{"formula": "diamond-cubic germanium", "sg": "Fd-3m", "case": "As interstitial, net charge -1 e", "xc": "DFT (PBEsol)", "remark": "from a small supercell, whose images affect the defect strongly; the host's gap nearly or wholly closes in this functional", "bond-stretching force constant k between As and its nearest Ge neighbor [eV/Å²]": 8.0, "As–Ge stretching force constant for the 2nd nearest Ge atom [eV/Å²]": 7.1, "As–Ge stretching force constant for the 3rd nearest Ge atom [eV/Å²]": 6.5, "bond-stretching force constant k between As and its 4th closest Ge atom [eV/Å²]": 1.1, "bond-stretching force constant k between As and its 5th closest Ge atom [eV/Å²]": 1.1, "bond-stretching force constant k between As and its 6th closest Ge atom [eV/Å²]": 1.4}